Simulation summary

PET-OMat-S (machine-learned potential) predicts that Sr₄Ag in I4/m has a volume per atom of 45.1 Å3/atom. MS-B86bl gives a Mg_Mo center in delta1-molybdenum mononitride (1 of 27 replaced) a density of states N(E) averaged over approximately E_F ± 0.4 eV of 0.519 states/eV per atom.